Calculations on monoclinic Ca₂N₂I (C2/c, No. 15) with r²SCAN yield a density of states N(E) averaged over approximately E_F ± 0.2 eV of 0.408 states/eV per atom. With r2SCAN+SOC, we obtain for tetragonal La₅In₂As (I4/mcm, No. 140) a density of states N(E) averaged over approximately E_F ± 0.4 eV of 0.889 states/eV per atom. Calculations on a tetragonal ZrCo₂P₂(100) slab (I4/mmm, No. 139) (5.5 Å thick film) with PBEsol yield a magnetic moment of 0.00 μ_B/atom. Calculations on the (11-20) surface of CsYSnCl6 (P312) (3.6 Å film) with PBEsol yield a conduction band minimum below the vacuum level of 3.35 eV. With WC, we obtain for trigonal RbKGeF₆ (P3m1, No. 156) (remark: doubtful) a hole effective mass (harmonic mean over directions) of 7.664 m_0. Calculations on tetragonal K₂ZrCl₄Br₂ (I4/m, No. 87) with RS-DDH yield a theoretical VBM–CBM gap of 5.95 eV. Calculations on monoclinic Ga₂SeSTe (Cc, No. 9) with PET-MAD-S 1.6 (machine-learned potential) yield a bulk modulus K of 30 GPa. With PBEsol, we obtain for trigonal HfZrCN (P3m1, No. 156) a bulk modulus K of 249 GPa.